G0W0@ωB97X-D3(BJ)//ωB97X-D3(BJ) run on gaseous P(NEt2)2(OH), name: bis(diethylamino)(hydroxy)phosphine finished: vertical ionization energy from occupied level 19 (counted from the HOMO, degenerate levels as one) = 18.1 eV, vertical ionization energy from occupied level 20 (counted from the HOMO, degenerate levels as one) = 19.1 eV
G0W0@ωB97X-D3(BJ)//ωB97X-D3(BJ) run on gaseous ZrCl3(NEtMe), name: trichloro(ethylmethylamido)zirconium (remark: not checked against measurements) finished: vertical ionization energy from occupied level 19 (counted from the HOMO, degenerate levels as one) = 24.6 eV, vertical ionization energy from occupied level 20 (counted from the HOMO, degenerate levels as one) = 28.0 eV, vertical ionization energy from occupied level 21 (counted from the HOMO, degenerate levels as one) = 38.0 eV
G0W0@ωB97X-D3(BJ)//ωB97X-D3(BJ) run on gaseous SiF2(SMe), name: difluoro(methanethiolato)silicon (remark: not checked against measurements) finished: vertical ionization energy from occupied level 19 (counted from the HOMO, degenerate levels as one) = 24.9 eV, vertical ionization energy from occupied level 20 (counted from the HOMO, degenerate levels as one) = 37.5 eV
G0W0@ωB97X-D3(BJ)//ωB97X-D3(BJ) run on gaseous CoFCl(tmeda), name: chlorofluoro(tetramethylethylenediamine)cobalt (remark: not checked against measurements) finished: vertical ionization energy from occupied level 19 (counted from the HOMO, degenerate levels as one) = 12.3 eV, vertical ionization energy from occupied level 20 (counted from the HOMO, degenerate levels as one) = 12.8 eV, vertical ionization energy from occupied level 21 (counted from the HOMO, degenerate levels as one) = 12.8 eV, vertical ionization energy from occupied level 22 (counted from the HOMO, degenerate levels as one) = 13.2 eV, vertical ionization energy from occupied level 23 (counted from the HOMO, degenerate levels as one) = 13.3 eV, vertical ionization energy from occupied level 24 (counted from the HOMO, degenerate levels as one) = 13.6 eV
G0W0@ωB97X-D3(BJ)//ωB97X-D3(BJ) run on gaseous Mo(EtCp)(CO)2(NO), name: dicarbonyl(ethylcyclopentadienyl)(nitrosyl)molybdenum (remark: not checked against measurements) finished: vertical ionization energy from occupied level 19 (counted from the HOMO, degenerate levels as one) = 20.8 eV, vertical ionization energy from occupied level 20 (counted from the HOMO, degenerate levels as one) = 20.9 eV, vertical ionization energy from occupied level 21 (counted from the HOMO, degenerate levels as one) = 22.9 eV, vertical ionization energy from occupied level 22 (counted from the HOMO, degenerate levels as one) = 25.1 eV, vertical ionization energy from occupied level 23 (counted from the HOMO, degenerate levels as one) = 27.5 eV, vertical ionization energy from occupied level 24 (counted from the HOMO, degenerate levels as one) = 34.1 eV